{"compound": "monoclinic Ba2CN2BrI", "space_group": "Cm", "system": "at 3 GPa", "method": "r²SCAN", "lattice constant a [Å]": 10.60, "lattice constant b [Å]": 4.671, "lattice constant c [Å]": 7.480, "density [g/cm³]": 4.701, "mean distance to the nearest neighbour [Å]": 2.253, "shortest distance from Br to its first shell of neighbours [Å]": 3.305}
{"compound": "tetragonal In2GaP2As", "space_group": "I-4m2", "system": "-1.5% biaxial strain in the (001) plane", "method": "r²SCAN", "lattice constant a [Å]": 4.043, "lattice constant c [Å]": 17.82, "density [g/cm³]": 4.974, "mean distance to the nearest neighbour [Å]": 2.479, "shortest distance from P to its first shell of neighbours [Å]": 2.401, "longest distance from P to its first shell of neighbours [Å]": 2.539}
{"compound": "cubic Ca6GeO8", "space_group": "Fm-3m", "method": "r²SCAN", "lattice constant a [Å]": 9.399, "density [g/cm³]": 3.528, "mean distance to the nearest neighbour [Å]": 2.171, "mean distance from Ca to its 6 nearest neighbours [Å]": 2.371}
{"compound": "monoclinic TlSbF4", "space_group": "C2", "system": "-1% biaxial strain in the (001) plane", "method": "HSE06", "lattice constant a [Å]": 7.788, "lattice constant b [Å]": 5.194, "lattice constant c [Å]": 6.632, "density [g/cm³]": 5.162, "mean distance to the nearest neighbour [Å]": 2.113, "shortest distance from F to its first shell of neighbours [Å]": 1.944}
{"compound": "orthorhombic La2S2Se", "space_group": "Immm", "method": "r²SCAN", "lattice constant a [Å]": 4.338, "lattice constant b [Å]": 5.568, "lattice constant c [Å]": 13.84, "density [g/cm³]": 4.182, "mean distance to the nearest neighbour [Å]": 2.909, "mean distance from Se to its 4 nearest neighbours [Å]": 3.063}
{"compound": "orthorhombic Ti3Rh", "space_group": "Cmcm", "method": "r²SCAN", "lattice constant a [Å]": 6.389, "lattice constant b [Å]": 8.899, "lattice constant c [Å]": 4.395, "density [g/cm³]": 6.553, "mean distance to the nearest neighbour [Å]": 2.634}
{"compound": "hexagonal Ti6HfAl", "space_group": "P-6m2", "system": "-0.5% biaxial strain in the (0001) plane", "method": "r²SCAN", "lattice constant a [Å]": 5.880, "lattice constant c [Å]": 4.699, "density [g/cm³]": 5.814, "mean distance to the nearest neighbour [Å]": 2.895, "shortest distance from Al to its first shell of neighbours [Å]": 2.887, "longest distance from Al to its first shell of neighbours [Å]": 2.940}
{"compound": "CaPdAl6", "space_group": "P4/mmm", "method": "r²SCAN", "lattice constant a [Å]": 4.236, "lattice constant c [Å]": 8.603, "density [g/cm³]": 3.317, "mean distance to the nearest neighbour [Å]": 2.641}